DFT results

Within r2SCAN, BaPtTeO6 (space group P312) (at 300 K) is found to have a percentage ratio of third-order to harmonic forces under classical thermal sampling of 13, a % of heat-carrying phonon scattering from 4ph processes of 6 and a percentage contribution of tunneling to thermal conductivity of 2.
Within r2SCAN, Zn2SnGeN4 (space group Pmn21) (at 600 K) is found to have a percentage ratio of third-order to harmonic forces under classical thermal sampling of 21, a % of heat-carrying phonon scattering from 4ph processes of 9 and a percentage contribution of tunneling to thermal conductivity of 2.
Within r2SCAN, SrCaMgSi₂O₇ (space group P2₁, #4) (300 K) is found to have a percentage ratio of third-order to harmonic forces under classical thermal sampling of 14, a % of heat-carrying phonon scattering from 4ph processes of 17 and a percentage contribution of tunneling to thermal conductivity of 48.
Within r2SCAN+rVV10, Ac₂NI₂Cl (space group Ibam, #72) (300 K) is found to have a percentage ratio of third-order to harmonic forces under classical thermal sampling of 15, a % of heat-carrying phonon scattering from 4ph processes of 7 and a percentage contribution of tunneling to thermal conductivity of 7.
Ag2Ga2Se3S (space group C2) (at 300 K) was studied in r2SCAN, where its percentage ratio of third-order to harmonic forces under classical thermal sampling equals 22, its % of heat-carrying phonon scattering from 4ph processes equals 36 and its percentage contribution of tunneling to thermal conductivity equals 22.
K₄Al₃Si₃O₁₂Cl sodalite (600 K) was studied in r2SCAN, where its percentage ratio of third-order to harmonic forces under classical thermal sampling equals 20, its % of heat-carrying phonon scattering from 4ph processes equals 16 and its percentage contribution of tunneling to thermal conductivity equals 45.
In7AlP8 (space group F-43m) (at 300 K) was studied in r2SCAN+rVV10, where its percentage ratio of third-order to harmonic forces under classical thermal sampling equals 17 and its % of heat-carrying phonon scattering from 4ph processes equals 19.
Within r2SCAN, BiNbO₄ (space group Pnna, #52) (300 K) is found to have a percentage ratio of third-order to harmonic forces under classical thermal sampling of 14, a % of heat-carrying phonon scattering from 4ph processes of 14 and a percentage contribution of tunneling to thermal conductivity of 20.
Within r2SCAN+U+rVV10, CdCl2-type NiO₂ (300 K) is found to have a percentage ratio of third-order to harmonic forces under classical thermal sampling of 12, a % of heat-carrying phonon scattering from 4ph processes of 3 and a percentage contribution of tunneling to thermal conductivity of 0.00.
Within r2SCAN, ZnO (space group P63mc) (at 300 K) is found to have a percentage ratio of third-order to harmonic forces under classical thermal sampling of 23, a % of heat-carrying phonon scattering from 4ph processes of 15 and a percentage contribution of tunneling to thermal conductivity of 2.
Within r2SCAN, Zr₃Te (space group I4̄, #82) (300 K) is found to have a percentage ratio of third-order to harmonic forces under classical thermal sampling of 15, a % of heat-carrying phonon scattering from 4ph processes of 3 and a percentage contribution of tunneling to thermal conductivity of 5.
Ca₂TeO₅ (space group C2/c, #15) (300 K) was studied in r2SCAN, where its percentage ratio of third-order to harmonic forces under classical thermal sampling equals 14, its % of heat-carrying phonon scattering from 4ph processes equals 6 and its percentage contribution of tunneling to thermal conductivity equals 9.